First-principles data

C–C bond cleavage in C2* to give 2 C* on Ni(111); harmonic transition-state theory on RPBE//rev-vdW-DF2; log10 of the forward rate constant in s⁻¹ at 200 °C -3.3; log10 of the forward rate constant in s⁻¹ at 300 °C -0.4; log10 of the forward rate constant in s⁻¹ at 400 °C 1.6; base-10 logarithm of the per-site reverse rate constant in s⁻¹ at 300 °C and unit coverages 4.3
the reaction WCl5* + AlH3Cl* → WHCl5* + AlH2Cl* on W(110); harmonic transition-state theory on rev-vdW-DF2 (remark: this method missed its lab check on barriers; the barrier may be far too high, as the path may not begin at the reactant's lowest pose; only an estimate, as no saddle converged); log10 of the site-normalized forward rate constant in s⁻¹ at unit coverages, 200 °C -6.4; log10 of the site-normalized forward rate constant in s⁻¹ at unit coverages, 300 °C -3.2; log10 of the site-normalized forward rate constant in s⁻¹ at unit coverages, 400 °C -0.8
MoO2(CH3)I* + H* → MoO2I* + CH4* step on the (110) surface of Mo; harmonic transition-state theory on r2SCAN+rVV10//rev-vdW-DF2 (remark: the same calculation in rev-vdW-DF2 missed its lab check on barriers; the saddle is only one stage's, and another may be higher; DFT didn't follow the whole path); log10 of the site-normalized forward rate constant in s⁻¹ at unit coverages, 200 °C 5.8; log10 of the site-normalized forward rate constant in s⁻¹ at unit coverages, 300 °C 7.3; log10 of the site-normalized forward rate constant in s⁻¹ at unit coverages, 400 °C 8.3
CH2NH(ads) → CH2N(ads) + H(ads) on Si-terminated tetragonal MoSi2(112); harmonic transition-state theory on RPBE//rev-vdW-DF2; log10 of the forward rate constant in s⁻¹ at 200 °C -0.3; log10 of the forward rate constant in s⁻¹ at 300 °C 2.0; log10 of the forward rate constant in s⁻¹ at 400 °C 3.6; base-10 logarithm of the per-site reverse rate constant in s⁻¹ at 300 °C and unit coverages 0.6; log10 of the reaction probability per gas-surface collision at 300 °C -6.4
surface reaction CCCHCHCHO_ads → CHCHCHCC_ads + O_ads on single-crystal Cu(111); harmonic transition-state theory on RPBE//rev-vdW-DF2; log10 of the forward rate constant in s⁻¹ at 200 °C -7.8; log10 of the forward rate constant in s⁻¹ at 300 °C -4.3; log10 of the forward rate constant in s⁻¹ at 400 °C -1.9; base-10 logarithm of the per-site reverse rate constant in s⁻¹ at 300 °C and unit coverages 4.8
splitting of chemisorbed AlH2Cl into adsorbed AlH2 and a chlorine adatom on Al-terminated Al3Ta(110); harmonic transition-state theory on rev-vdW-DF2 (remark: this method missed its lab check on barriers); log10 of the forward rate constant in s⁻¹ at 200 °C 7.5; log10 of the forward rate constant in s⁻¹ at 300 °C 8.4; log10 of the forward rate constant in s⁻¹ at 400 °C 9.1; base-10 logarithm of the per-site reverse rate constant in s⁻¹ at 300 °C and unit coverages 12.4; log10 of the reaction probability per gas-surface collision at 300 °C 0.0
the reaction Ti(N(CH3)2)2Cl2* + SiCl3* → Ti(N(CH3)2)2Cl* + SiCl4* on Si-terminated C54-TiSi2(111); harmonic transition-state theory on r2SCAN+rVV10//rev-vdW-DF2 (remark: the same calculation in rev-vdW-DF2 missed its lab check on barriers; further bonds break past the saddle); log10 of the site-normalized forward rate constant in s⁻¹ at unit coverages, 200 °C -4.1; log10 of the site-normalized forward rate constant in s⁻¹ at unit coverages, 300 °C -1.0; log10 of the site-normalized forward rate constant in s⁻¹ at unit coverages, 400 °C 1.2; base-10 logarithm of the per-site reverse rate constant in s⁻¹ at 300 °C and unit coverages 8.1
the reaction CHNH* → CH* + NH* on Ru(10-11); harmonic transition-state theory on r2SCAN+rVV10//rev-vdW-DF2 (remark: the same calculation in rev-vdW-DF2 missed its lab check on barriers); log10 of the forward rate constant in s⁻¹ at 200 °C 3.2; log10 of the forward rate constant in s⁻¹ at 300 °C 5.0; log10 of the forward rate constant in s⁻¹ at 400 °C 6.2; base-10 logarithm of the per-site reverse rate constant in s⁻¹ at 300 °C and unit coverages -7.2
reaction Ir(MeCp)(chd)* → Ir(MeCp)* + chd* on Ir(111), chd: 1,3-cyclohexadiene; harmonic transition-state theory on rev-vdW-DF2 (remark: this method missed its lab check on barriers; the path may rise further; only an estimate, as no saddle converged); log10 of the forward rate constant in s⁻¹ at 200 °C -0.3; log10 of the forward rate constant in s⁻¹ at 300 °C 2.2; log10 of the forward rate constant in s⁻¹ at 400 °C 3.9; base-10 logarithm of the per-site reverse rate constant in s⁻¹ at 300 °C and unit coverages -25.3; log10 of the reaction probability per gas-surface collision at 300 °C -5.9
the reaction CCCC* → 2 C2* on Al/Co-terminated CoAl(110); harmonic transition-state theory on optB88-vdW//rev-vdW-DF2 (remark: the same calculation in rev-vdW-DF2 missed its lab check on barriers); log10 of the forward rate constant in s⁻¹ at 200 °C -2.2; log10 of the forward rate constant in s⁻¹ at 300 °C 0.4; log10 of the forward rate constant in s⁻¹ at 400 °C 2.3
SiClF3* → SiClF2* + F* step on ruthenium/silicon-terminated CsCl-type RuSi(110); harmonic transition-state theory on r2SCAN+rVV10//rev-vdW-DF2 (remark: the same calculation in rev-vdW-DF2 missed its lab check on barriers; the saddle is mainly another motion than the bond's breaking); log10 of the forward rate constant in s⁻¹ at 200 °C 1.8; log10 of the forward rate constant in s⁻¹ at 300 °C 3.5; log10 of the forward rate constant in s⁻¹ at 400 °C 4.7; base-10 logarithm of the per-site reverse rate constant in s⁻¹ at 300 °C and unit coverages -0.4; log10 of the reaction probability per gas-surface collision at 300 °C -9.6
the reaction CH2CNC* → CH2C* + CN* on Co/Si-terminated CoSi(100); harmonic transition-state theory on RPBE//rev-vdW-DF2; log10 of the forward rate constant in s⁻¹ at 200 °C 3.7; log10 of the forward rate constant in s⁻¹ at 300 °C 5.5; log10 of the forward rate constant in s⁻¹ at 400 °C 6.7; base-10 logarithm of the per-site reverse rate constant in s⁻¹ at 300 °C and unit coverages 8.3
reaction Al(CH3CH(CH2)CH3)3Cl* + TiCl3* → Al(CH3CH(CH2)CH3)2Cl* + Ti(CH3CH(CH2)CH3)Cl3* on Al-terminated γ-TiAl(110); harmonic transition-state theory on rev-vdW-DF2 (remark: this method missed its lab check on barriers); log10 of the site-normalized forward rate constant in s⁻¹ at unit coverages, 200 °C 5.5; log10 of the site-normalized forward rate constant in s⁻¹ at unit coverages, 300 °C 6.7; log10 of the site-normalized forward rate constant in s⁻¹ at unit coverages, 400 °C 7.5; base-10 logarithm of the per-site reverse rate constant in s⁻¹ at 300 °C and unit coverages 2.1
reaction Rh(MeCp)(chd)* → Rh(cyclo[CH2CHCHCHCHCH])(MeCp)* + H* on Rh(211), chd: 1,3-cyclohexadiene; harmonic transition-state theory on rev-vdW-DF2 (remark: this method missed its lab check on barriers; DFT didn't follow the whole path); log10 of the forward rate constant in s⁻¹ at 200 °C 12.0; log10 of the forward rate constant in s⁻¹ at 300 °C 12.2; log10 of the forward rate constant in s⁻¹ at 400 °C 12.3; log10 of the reaction probability per gas-surface collision at 300 °C 0.0
the reaction CH3CHCH* → CH2CHCH* + H* on Co/Si-terminated CoSi2(110); harmonic transition-state theory on r2SCAN+rVV10//rev-vdW-DF2 (remark: the same calculation in rev-vdW-DF2 missed its lab check on barriers); log10 of the forward rate constant in s⁻¹ at 200 °C 4.6; log10 of the forward rate constant in s⁻¹ at 300 °C 6.0; log10 of the forward rate constant in s⁻¹ at 400 °C 6.9; base-10 logarithm of the per-site reverse rate constant in s⁻¹ at 300 °C and unit coverages 4.6
the reaction H2O* + Cl* → HCl* + OH* on Si-terminated Mo3Si(110); harmonic transition-state theory on r2SCAN+rVV10//rev-vdW-DF2 (remark: the same calculation in rev-vdW-DF2 missed its lab check on barriers); log10 of the site-normalized forward rate constant in s⁻¹ at unit coverages, 200 °C 7.8; log10 of the site-normalized forward rate constant in s⁻¹ at unit coverages, 300 °C 8.8; log10 of the site-normalized forward rate constant in s⁻¹ at unit coverages, 400 °C 9.5; base-10 logarithm of the per-site reverse rate constant in s⁻¹ at 300 °C and unit coverages 12.2